Task: estimate the r²SCAN result for copper silicide (CuSi) [Cmcm, #63].
Answer: magnetization M 0.00 μ_B/atom

Task: estimate the r²SCAN result for SbB7O12 [P-1, #2].
Answer: magnetization M 0.00 μ_B/atom